CsNaMoO₄·2H₂O (space group P2₁2₁2₁) / r²SCAN shifted to the HSE06 gap / refractive index at long wavelengths: 1.66 / electronic permittivity: 2.76 / refractive index at 589 nm: 1.69 / birefringence at long wavelengths: 0.021 / birefringence at 589 nm: 0.022 / Abbe number: 38
LaNpSn6 (space group P4/mmm) / DFT (r2SCAN) / magnetic moment: 0.00 μB/atom
NdAgCs₂I₆ (space group P3̄m1) / hybrid DFT (HSE06) (remark: 4f levels left out) / theoretical least direct gap: 3.32 eV / theoretical band gap with spin-orbit coupling: 3.13 eV / theoretical least direct gap with spin-orbit coupling: 3.18 eV
Na2TlAcBr6 (space group R3) / hybrid DFT (HSE06) / theoretical least direct gap: 4.98 eV / theoretical band gap with spin-orbit coupling: 4.64 eV / theoretical least direct gap with spin-orbit coupling: 4.64 eV
Tc₃P (space group I4̄2m) / DFT (r2SCAN) / interband ε2 (3 eV): 22 / interband ε2 (5 eV): 13
ZnCa₂O₃ (space group Cmc2₁) / DFT (r2SCAN) / hole mass (along c): 0.82 m_e / hole mass (along b): 45 m_e
SnRhNiLaSb (space group P4/nmm) / DFT (r2SCAN) / interband ε2 (0.5 eV): 45 / interband ε2 (0.75 eV): 42 / interband ε2 (1 eV): 28 / interband ε2 (1.25 eV): 26 / interband ε2 (1.5 eV): 23 / interband ε2 (2 eV): 17
SnIn₂ZnBa (space group Imm2) / DFT (r2SCAN) / colour CIELAB (L*): 81 / colour CIELAB (a*): 1 / colour CIELAB (b*): -2 / colour CIELAB (C*): 2
W₂As₃ (space group C2/m) / DFT (r2SCAN) / permittivity at 633 nm (ε1): 9.5 / permittivity at 633 nm (ε2): 15
Th₂HgN₂ (space group I4/mmm) / DFT (r2SCAN) / formation energy: -1.51 eV/atom
PaCe₃Li₃S₈ (space group R3̄m) / DFT (r2SCAN) / formation energy: -2.02 eV/atom
8H-SiC / hybrid DFT (HSE06) / theoretical band gap: 2.65 eV [observed: band gap = 2.86 eV (8H, indirect, exciton gap)]
Sr2Rh3CuSn4 (space group P-4m2) / DFT (r2SCAN) / colour CIELAB (L*): 79 / colour CIELAB (a*): 2 / colour CIELAB (b*): 9 / colour CIELAB (C*): 10
Ga₆PdSr (space group P4/mmm) / DFT (r2SCAN) / quadrupole coupling size (Pd): 24.1 MHz / highest NQR line (Pd): 7.23 MHz
Ga₂O₃ (space group P6₃/mmc) / DFT (r2SCAN) / mean Bader charge (Ga): 1.99 e / mean Bader charge (O): -1.33 e
Ru₆VNb₅ (space group Immm) / DFT (r2SCAN) / bulk modulus: 250 GPa